DFT results

According to DFT (r2SCAN), Nd2Zn2Te [R-3m] (remark: 4f moments left out) has a net magnetization of 0.00 μB per atom.
At the r2SCAN0 level, Hf7TiO16 [Fm-3m] shows a net magnetization of 0.00 μB per atom.
According to DFT (r2SCAN), Ag2HgGeTe2S2 [C2] has a net magnetization of 0.00 μB per atom.
According to r2SCAN+U, WMoO4 [Cmmm] has a net magnetization of 0.67 μB per atom.
According to DFT (r2SCAN), Mg5MnRh6 [Cmmm] has a net magnetization of 0.00 μB per atom.
At the DFT (r2SCAN) level, ZrTi5C3 [C2/m] shows a net magnetization of 0.00 μB per atom.
According to DFT (r2SCAN), ThNi3Si2 [Imma] has a net magnetization of 0.00 μB per atom.
According to PBE0, FeIn8(PF6)7F6 [P1] (remark: the magnetic order is undecided) has a net magnetization of 0.08 μB per atom.
At the r2SCANh level, Ag16Cd8ZrSi7S32 [Cm] shows a net magnetization of 0.00 μB per atom.
At the DFT (r2SCAN) level, Fe3Pd8 [Cmmm] shows a net magnetization of 1.17 μB per atom.
At the r2SCAN+rVV10 level, ScTiP [Pnma] shows a net magnetization of 0.00 μB per atom.
According to DFT-PBEsol, NiRh3 [I4/mmm] (remark: the magnetic order is undecided) has a net magnetization of 0.18 μB per atom.
According to r2SCAN+rVV10, HgSnSbP [Cc] has a net magnetization of 0.00 μB per atom.
According to HSE06+D3, Ag3InGa2S6 [I-4] has a net magnetization of 0.00 μB per atom.
At the DFT (r2SCAN) level, Cu2ZnSnTe3Se [P1] shows a net magnetization of 0.00 μB per atom.
According to r2SCANh, MgHg12Cd11O24 [C2/m] has a net magnetization of 0.00 μB per atom.